First-principles data

| Crystal | Space group | System | Method | Remark | Result |
|---|---|---|---|---|---|
| nickel | No. 225 | Iᵢ migration, ferromagnetic, at rest I takes a site of Ni and pushes that atom out, under 1 bar each of HI and H2, as if the solution stayed dilute and no compound formed | r²SCAN + harmonic transition-state theory on rescaled RPBE geometries and vibrations | not checked against measurements; the lowest interstitial has a host atom off its site, which may take a high barrier to reach; in the undisturbed crystal it would dissolve less, bind to vacancies more strongly and perhaps move faster; the small cell strains the interstitial, raising its energy; the small cell strains the saddle, raising its energy; this functional tends to overestimate metals' moments | base-10 logarithm of the permeability in atoms per meter per second at 100 °C -101.3; base-10 logarithm of the permeability in atoms per meter per second at 400 °C -48.4; base-10 logarithm of the permeability in atoms per meter per second at 800 °C -23.8 |
| hexagonal boron nitride | - | pair made of a Si-on-B substitution and a B vacancy, at the measured lattice, charge -3, spin 1/2, about C1 symmetry, nucleus: N with 2 B at 1.43 Å and 1 Si at 1.80 Å, 1.8 Å from the atom with the most spin | DD-PBE0 on HSE06 geometries | - | ¹⁴N isotropic hyperfine coupling constant 21.8 MHz; ¹⁴N anisotropic hyperfine constant b (A∥ = a + 2b) 2.46 MHz; C_Q(¹⁴N) -0.68 MHz; net spin within the atom's Voronoi cell 0.050 electrons |
| bare Cu(111) slab | - | surface Cu atom (bonded to H and 9 Cu; level with the adsorbate-free surface's top heavy atom; one of 3 alike) beside reacted SiH3(OH) (split into H3OSi (on Cu) and H (on Cu)), adsorbate coverage of 1.14 per nm² | PBEsol ΔSCF on r²SCAN+rVV10 geometries | its lab check passed, but had no case like this; other products may be lower | binding energy of the Cu 2p3/2 photoemission line (zero at the Fermi level, calibrated using one measured line) 932.70 eV; Cu 2p3/2 core-level shift with respect to the substrate line -0.11 eV |
| α-quartz silica | - | pair made of a Ge-on-Si substitution and Na in an interstitial position, N↑ − N↓ equivalent to 0 μB at q = +1 and 1 μB at q = 0, higher-lying local minimum at q = +1 | DD-r²SCAN | one charge is never the lowest (negative U) | mass-weighted lattice relaxation ΔQ between the +1 and 0 charge states 8.23 amu^½ Å; peak atomic displacement for the +1/0 charge-state pair 0.84 angstrom |
| perovskite BaZrO₃ with 2 Ta substituting for Zr and 1 Ba vacancy per 8 formula units | - | most stable configuration found, fully relaxed, R-3m symmetry, pseudocubic a ≤ b ≤ c | DFT-LDA | not checked against measurements | lattice constant a 4.108 angstrom; b-axis lattice constant 4.108 angstrom; c lattice parameter 4.108 angstrom; cell volume divided by the number of formula units 69.34 Å3; mean metal–anion–metal bridging angle between octahedra 174.6 deg; largest cell-angle deviation Δθ_max from 90° 0.2 deg |
| V_S–Cl pair near the amorphous HfO₂/1L WS₂ heterointerface | - | 1.5 Å from interface 1 in monolayer WS₂ | HISS | one site in one model; includes a wider rearrangement of the stack; its depth differs with its charge; not checked against measurements | dissociation energy for release of a free Cl atom, defect charge q = -1 in both initial and final states 2.77 eV; dissociation energy for release of a free Cl atom, defect charge q = -2 in both initial and final states 3.58 eV; binding energy (positive if bound) relative to a free Cl atom, Fermi level at the CBM of monolayer WS₂ 3.47 eV |
| (3OH + H₂O)/GaN(0001) with one adsorbate on each top-layer Ga | - | C atom (in C2H6In; bonded to 3 H and In; one of 2 alike) of the adsorbed product of the step O-H* + InMe3 → O-InMe2* + CH4, adsorbate coverage of 0.95 per nm² | r²SCAN ΔSCF on r²SCAN+rVV10 geometries | its lab check passed, but had no case like this; the slab has an unscreened polarization field; the surface is metastable, as it has a lower form; the slab's own field lowers the top's lines by roughly 0.2 eV against the substrate's; the product may have lower forms | C 1s core ionization energy (relative to the vacuum level of the surface with no adsorbate, calibrated using one experimental peak) 288.57 eV |
| gaseous NbF5(NMe3)⁻ | - | doublet, anion of: pentafluoro(trimethylamine)niobium | ωB97X-D3(BJ) | - | widest F–Nb–N angle 175 deg |
| amorphous ternary oxide containing indium and gallium in a mole ratio of 1 to 1 | - | O atom (bonded to 2 In and 1 Ga; 3.93 Å from the defect) at interstitial H (charge -1; as H on metal; nearest metals In at 1.8 Å, Ga at 2.9 Å, Ga at 3.0 Å, Ga at 3.2 Å and Ga at 3.3 Å) | LAK on r²SCAN geometries | such values missed their lab check; a learned potential made the glass; usually not the lowest form at this charge | oxygen-17 quadrupolar coupling C_Q 2.63 MHz |
| stibnite antimony trisulfide | No. 62 | Co in an interstitial position | r²SCAN+rVV10 | - | net atomic charge of Co from Bader analysis, defect charge state +2 0.92 e; net atomic charge of Co from Bader analysis, defect charge state +1 0.59 e; net atomic charge of Co from Bader analysis, defect charge state -3 0.02 e; net atomic charge of Co from Bader analysis, defect charge state -5 0.03 e |
| hydroxylated hexagonal La2O3(0001), with 10.0 OH per nm² | - | O atom (bonded to C; accepting 3 H bonds from O) of intact adsorbed hexafluoroacetylacetone (enol), coverage 0.83 per nm² | HSE06 ΔSCF on r²SCAN+rVV10 geometries | its lab check passed, but had no case like this; one of several forms of this termination; the surface is metastable, as it has a lower form; a bond of the surface opens; a little less sure, as it converged slowly | O 1s core ionization energy (relative to the vacuum level of the surface with no adsorbate, calibrated using one experimental peak) 534.59 eV |
| amorphous Si:H at 10 at.% H concentration (cell composition H₁₂Si₁₀₈) | - | reaction Si-Si + H2S → Si-SH + H-Si of one molecule with one Si-Si bond, at one 2.41 Å bond picked as typical, with the attacked Si bonded to 4 Si, and the leaving Si to 4 Si at angles of 90°, 107° and 118° to the bond, in the product | r²SCAN+rVV10 | a learned potential made the glass | distance between the attacked and leaving Si atoms 3.48 angstrom; internuclear distance r between the attacked silicon and the sulfur of the attacking molecule 2.17 angstrom; interatomic distance between the reacting molecule's S and the migrating H 4.40 angstrom; internuclear distance r from the migrating H to the leaving-group Si 1.51 angstrom |